optB88-vdW//r2SCAN+rVV10 gives HfCl4 adsorbed on Si-H-terminated α-cristobalite SiO$_{2}$(101) (4.9 groups/nm²) (1.63 nm² surface unit cell) (remark: not checked against measurements) a molecular ΔE$_{ads}$ (negative for binding) of -0.51 eV.

rev-vdW-DF2//r2SCAN+rVV10 gives (1-ethyl-1,4-cyclohexadiene)(ethylbenzene)ruthenium adsorbed on a full inhibitor layer of acetylacetone (enol) (bound by Hacac → C5H7O2* + ½ H2; 3.4 per nm²) on bare TiN(100) (1.78 nm² cell) (remark: not checked against measurements) a molecular ΔE$_{ads}$ (negative for binding) of -0.60 eV.

rev-vdW-DF2//r2SCAN+rVV10 predicts that bis(cyclopentadienyl)nickel adsorbed on Ru(0001) (clean surface) (1.01 nm² surface unit cell) (remark: this method missed its lab check on desorption; crowded by its periodic images; the adsorbed molecule has a nearly broken bond) has a molecular ΔE$_{ads}$ (negative for binding) of -3.86 eV.

r2SCAN+rVV10 gives (cyclopentadienyl)tris(dimethylamido)hafnium adsorbed on a full inhibitor layer of N,N-dimethylaniline (bound by PhNMe2 → C8H10N* + ½ H2; 2.0 per nm²), less one molecule per cell, on W(110) (clean surface) (1.48 nm² surface unit cell) (remark: not checked against measurements) a molecular ΔE$_{ads}$ (negative for binding) of -2.15 eV.